According to PBEsol ΔSCF on r²SCAN+rVV10 geometries, an O atom (bonded to O, and to Ga and In of the surface) of intact adsorbed O2 on bare In0.5Ga0.5As(110) (coverage 0.69 per nm²) (remark: not checked against measurements; the alloy is an ordered stand-in; a bond of the surface opens; less sure, as electrons probably drifted into a level that the hole pulls down) has a core-level O 1s binding-energy shift (relative to O bonded to 2 H in gaseous H2O) of -3.60 eV.
At the r²SCAN molecular dynamics level, a recoiling Al atom in AlF3 (α-AlF3, 6 F neighbours, 176-atom supercell at 0 K, PKA direction [-0.73 1 -0.27 0.68], 43° from the closest bond direction, impact parameter 0.8 Å with the F atom 3.6 Å ahead) (remark: not checked against measurements) shows a threshold displacement energy (for any lasting damage) of 28.4 eV and a threshold displacement energy (for a Frenkel pair, not necessarily of the struck atom) of 28.4 eV.
At the DFT (r2SCAN) level, an O atom (bonded to 1 Ga and 2 Zn; 3.36 Å from the defect) at an O vacancy holding one H (charge -1; as H on metal; the missing O was bonded to 4 Zn; nearest metals Zn at 1.6 Å, Zn at 1.8 Å, Zn at 1.8 Å, Zn at 2.5 Å and Zn at 3.4 Å) in amorphous Ga-Zn-O with Ga:Zn = 1:5 (remark: such values missed their lab check; a learned potential made the glass; metals trap two of the electrons, and in HSE06 such forms are almost never as stable as charge +1) shows a quadrupole coupling C_Q of ¹⁷O of 4.34 MHz and a field-gradient asymmetry η of 0.71.
At the r²SCAN on HSE06 geometries level, Sn on C's site next to a vacancy of C in C (Fd-3m) (charge 0, spin 1, about D3d symmetry) (remark: such values missed their lab check; not corrected for spin contamination) shows a zero-field splitting D (spin-spin part only) of 1048 MHz and a size of the zero-field splitting E (spin-spin part only) of 0.00 MHz.
According to r²SCAN+rVV10 on rescaled r²SCAN geometries, a P interstitial in cubic Mo3Si (Pm-3n, no. 223) (another low-energy configuration, P with 5 Mo and 2 Si neighbors and 1.22 Å from the closest Mo site of the perfect crystal, host Mo pushed off-site) (remark: not checked against measurements) has a relative energy (above r2SCAN's most stable site, which has P next to 1 Si and 3 Mo, host Si displaced off the lattice sites; without zero-point energy) of 0.10 eV.
At the DFT (r2SCAN) level, a F–O defect pair (F_i–O_F) in α-CaF2 (charge state 0) (remark: the ground state's spin is unsure) shows a Bader charge of Ca (one atom 3.4 Å from the defect's centre) of 1.69 e, a Bader charge of F (one atom 3.7 Å from the defect's centre) of -0.84 e, a Bader charge of Ca (mean over 2 atoms 4.5 Å from the defect's centre) of 1.69 e and a Bader charge of F (one atom 5.7 Å from the defect's centre) of -0.84 e.
At the r²SCAN on r²SCAN+rVV10 geometries level, a surface Al atom (bonded to 5 O, and to O of the adsorbate; 1.9 Å below the adsorbate-free surface's top heavy atom) beside intact adsorbed SiPh(OMe)3 on OH-terminated amorphous Al2O3 (7.2 OH nm⁻²) (surface coverage 0.45 nm⁻²) (remark: one small patch, and a learned potential made the glass; the surface is metastable, as it has a lower form) shows a Bader charge of Al (ground state) of 2.53 e and a Bader charge of Al (with the core hole, counting its charge) of 2.97 e.
According to r²SCAN+rVV10//rev-vdW-DF2, SiH3CH3(a) → SiH2CH3(a) + H(a) on Si-terminated NbSi2(10-12) predosed to a coverage of 6.5 Br atoms/nm² (cell cross-section 1.53 nm^2) (remark: the same calculation in rev-vdW-DF2 missed its lab check on clean surfaces' barriers; the surface itself rearranges) has a reverse activation barrier from the separately adsorbed products of 1.07 eV and an energy of the transition state relative to the gas-phase reactant of 0.50 eV.
At the ωB97M-V/SMD//B3LYP-D4 level, the Mo-N bond-breaking reaction in wet etching of an oxidized molybdenum nitride surface (modeled as the cluster MoO2(OH)-NHMoO2OH) by aqueous OH⁻ (microsolvated by 3 additional H2O, c(etchant) = 1 mol/L, bond hydrolysis) (remark: this method missed its lab check; the metal has fewer neighbors than in many solids, so may react far more easily than its film; the metal may hold too few waters; ωB97M-V's barriers on metals are below measured ones; forms with a further bridge, which can be much lower, were left out) shows a Gibbs energy barrier at 25 °C (largest rise from the reactants or any minimum reached first) of 3.1 kJ/mol and a log10 of the Eyring rate per bond in s⁻¹ (25 °C, 1 mol/L of etchant) of 12.2.
At the LAK ΔSCF on r²SCAN geometries level, an O atom (neighbours Zn at 1.98 Å (which has 5 O), In at 2.07 Å (5 O), In at 2.20 Å (6 O); 2.72 Å from the defect) at interstitial H (charge -1; as H on metal; nearest metals Zn at 1.7 Å, Zn at 1.7 Å, Zn at 2.1 Å, In at 3.4 Å and Zn at 3.5 Å) in amorphous In-Zn-O with In:Zn = 1:1 (remark: not checked against measurements; a learned potential made the glass; usually not the lowest form at this charge; includes a lasting rearrangement of the glass; without the cell's charged background, about 0.2 eV higher per unit of positive charge) shows a core-level O 1s binding-energy shift (relative to its element's mean in the defect-free film) of -1.00 eV.
According to DD-r²SCAN, a H interstitial in zircon-type ZrSiO4 (total magnetization (μB): 0 for q = +1, 1 for q = 0) (remark: one charge is never the lowest (negative U); from an extrapolated curve; such barriers missed their lab check, and real ones can be far lower) has a classical capture barrier from the configuration-coordinate curves (electron capture at charge +1) of 0.04 eV.
According to r²SCAN on HSE06 geometries, B on Si's site next to vanadium (V, which isn't a vacancy) on Si's site in 4H-SiC (P63mc) (4H polytype, charge -1, spin 1/2, on the hexagonal site of Si and the quasi-cubic site of Si, about C1 symmetry, nucleus: B with 4 C at 1.73 to 1.79 Å, part of the defect, 3.0 Å from the atom with the most spin) (remark: in a test radical the isotropic part was over 25% off the all-electron value) has an isotropic ¹¹B hyperfine coupling a of 24.4 MHz and an axial ¹¹B hyperfine coupling b (A∥ = a + 2b) of 1.74 MHz.